Calculated properties

PET-OMat-S (machine-learned potential) predicts that beryllium zinc oxide (BeZn2O3) (space group Cmc21, no. 36) has an energy of mixing from BeO and ZnO in the P63mc structure of 24.85 meV/atom.